Simulation summary

r2SCAN predicts that an O atom (bonded to 2 In and 1 Ga; 3.46 Å from the defect) at interstitial H (charge +1; as a hydroxyl; nearest metals Zn at 2.5 Å, Zn at 2.5 Å, In at 2.7 Å, Ga at 3.0 Å and Ga at 3.0 Å) in a-InGaZnO4 obtained at a quenching rate of 270 K ps⁻¹ (remark: not checked against measurements; a learned potential made the glass; without the cell's charged background, about 0.2 eV higher per unit of positive charge; with the core hole its sign may differ) has a ΔE_B(O 1s, initial state) with respect to the pristine-film O average of 0.17 eV and an O 1s binding energy shift in the initial-state approximation, relative to the same atom without the defect of 0.22 eV.